First-principles data

Compound; Symmetry; Case; Theory; Remark; Result
O dangling bond (backed by one Si) near the interface of SiO2 on Si(001); -; 3.8 Å into the amorphous SiO2 from interface 1, total charge 0, reaction: O-H + H′2 → O-H′ + HH′; r2SCAN meta-GGA; "one path at one site in one model; the reactants have a lower arrangement; only H's modes are counted; the same calculation in HSE06 missed its lab check"; "zero-point correction to the forward barrier (with hydrogen) -0.056 eV; zero-point correction to the forward barrier (with deuterium) -0.040 eV; zero-point correction to the reverse barrier (with hydrogen) -0.029 eV; zero-point correction to the reverse barrier (with deuterium) -0.021 eV; zero-point correction to the reaction energy (with hydrogen) -0.027 eV; zero-point correction to the reaction energy (with deuterium) -0.019 eV"
the gas-phase ion-pair formation e⁻ + SiH3CH2SiH2Me → SiH3CH2SiHCH3⁺ (rearranged) + H⁻ + e⁻; -; parent molecule: 1,3-disilabutane; B2GP-PLYP-D3(BJ)//ωB97X-D3(BJ); not checked against measurements; thermochemical threshold energy at 0 K 9.57 eV
oxygen vacancy with incorporated sulfur near the interface between amorphous HfO2 and the amorphous InGaZnO4 beneath it; -; 0.8 Å deep in a-InGaZnO4, measured from interface 1; HISS; "one site in one model; a nearby site is lower; a lower state of another sort isn't counted; includes a wider rearrangement of the stack; a lower structure may be missing; not checked against measurements"; "binding energy (positive if bound) relative to a free S atom (charge +2 before and after) 2.49 eV; binding energy (positive if bound) relative to a free S atom (Fermi level at the CBM of amorphous InGaZnO4) 3.14 eV"
BN; #216; coherent (111) twin boundary, rotation-type twin, free-carrier density 2×10²⁰ h⁺/cm³; HSE06 on r²SCAN geometries; "not checked against measurements; the cell has little or no gap"; fault energy 94.5 mJ/m²
C; #227; germanium–vacancy defect pair (GeC–VC), total magnetic moment 1 μB for q = +1 and 2 μB for q = 0; HISS; "from an extrapolated curve; such barriers missed their lab check, and real ones can be far lower"; classical capture barrier from the configuration-coordinate curves (hole capture at charge 0) 0.38 eV
Si-rich a-SiN:H with 13 at.% H (Si52N56H16 model); -; reaction Si-N + H2 → Si-H + H-N of one molecule with one Si-N bond, at the saddle point of the reaction at a single typical 1.71 Å bond, target Si 4-fold coordinated by N, leaving N 3-fold by Si at 105° and 117° to the bond; r²SCAN+rVV10; "the glass is a bond-switching model; other bonds change too; the attacked bond doesn't fully break"; "imaginary wavenumber with the rest of the glass held still 1421 cm-1; distance from the attacked Si to the leaving N 1.81 Å; distance from the attacked Si to the molecule's attacking H 1.67 Å; distance from the molecule's attacking H to the transferred H 1.13 Å; distance from the leaving N to the transferred H 1.27 Å"
GaAs; #216; stretched along [111] with all other stress components relaxed to a constant 8 GPa hydrostatic pressure, stress and strain in excess of their hydrostatic values; RPBE; -; true tensile stress (at 25% tensile strain) 17.5 GPa
W-site Si at the symmetric tilt grain boundary with (103) boundary plane and [010] tilt axis in C11b WSi2; -; interface area per antisite atom A = 1.00 nm²; DFT (PBEsol); not checked against measurements; segregation energy from a substitutional site in bulk WSi2 (negative if bound) (most stable site) -1.47 eV
amorphous In-Ga oxide (In:Ga = 1:2); -; "O atom (bonded to 1 In and 2 Ga; 3.19 Å from the defect) at interstitial H (charge -1; as H on metal; nearest metals In at 1.8 Å, Ga at 2.1 Å, Ga at 3.1 Å, Ga at 3.4 Å and Ga at 3.7 Å)"; r2SCAN meta-GGA; "not checked against measurements; a learned potential made the glass; usually not the lowest form at this charge; without the cell's charged background, about 0.2 eV higher per unit of positive charge; with the core hole its sign may differ"; "initial-state O 1s binding-energy shift (relative to its element's mean in the defect-free film) -0.36 eV; initial-state O 1s binding-energy shift (relative to the same atom without the defect) 0.02 eV"
RuAl; #221; step (edge ∥ [011]) on the (100) surface (Al termination), unreconstructed, one layer high, from the vicinal (6 -1 1) surface with terraces 12.6 Å wide, third lowest-energy edge termination in PBEsol at midway chemical potentials, whose least coordinated atom is Al with 7 neighbours, with 1 fewer Al atom per period than the crystal and its terraces would have; RPBE on rescaled PBEsol geometries; such dipoles came out smaller than the few measured ones; step dipole moment per period (positive if it lowers the work function) -0.883 D
Si2H6* dissociation to SiH3SiH2* + H* on Si-terminated PtSi(011) (cell axes ordered b < a < c); -; -; RPBE//rev-vdW-DF2; the reactant is unbound in this method, so this means little; activation barrier from the adsorbed reactant 0.28 eV
SrMg2Pd; #63; r2SCAN-optimized geometry with lattice parameters a < c < b; r²SCAN + Boltzmann transport with a constant mean free path; "this method missed its lab check; the bands' parts of the mean Hall coefficient nearly cancel, so unequal scattering could change even its sign; so anisotropic that a polycrystal's value can lie far from the mean"; "apparent carrier density from the size of the mean Hall coefficient at 295 K 4.53 ×10²² cm⁻³; Hall mobility at 295 K per nm of mean free path 0.876 cm²/(V s)"
bare Ru(0001) slab; -; "(2,4-dimethylpentadienyl)(ethylcyclopentadienyl)ruthenium adsorbed on a full inhibitor layer of butanal (bound by butanal → C4H7O* + ½ H2; 3.8 per nm²), less one molecule per cell,, 1.57 nm² periodic slab model"; r²SCAN+rVV10; not checked against measurements; molecular adsorption energy (negative if bound) -0.75 eV
Cl/Si(001)-(2×1); -; "reaction Si2H6(g) + Cl* → SiH3* + SiH3Cl(g) (exchange with a surface group; the two bonds swap partners) at a surface Si atom, 2.36 nm² simulation cell"; ωB97M-V//r²SCAN+rVV10 with a CCSD(T) cluster correction; "not checked against measurements; includes a rearrangement after desorption"; desorption energy of the gaseous product 0.00 eV
non-crystalline Ga2O3; -; "O atom (bonded to 3 Ga; 3.41 Å from the defect) at interstitial H (charge -1; as a hydroxyl; nearest metals Ga at 2.4 Å, Ga at 2.5 Å, Ga at 2.5 Å, Ga at 2.6 Å and Ga at 2.9 Å)"; HSE06 on r²SCAN geometries; "such values missed their lab check; a learned potential made the glass; metals trap two of the electrons, and in HSE06 such forms are almost never as stable as charge +1"; quadrupole coupling C_Q of ¹⁷O 6.21 MHz
InGaZnO4; P2/m; Mg on Zn's site next to W on In's site, Ga and Zn ordered in rows, charge +3, on the In site with 6 O at 2.15 to 2.21 Å, atom: W with 6 O at 1.87 to 2.05 Å, part of the defect; HSE06 ΔSCF on r²SCAN geometries; such values missed their lab check, which had only other elements; core-level W 4f binding-energy shift (relative to W on Ga's site at charge +3) -0.34 eV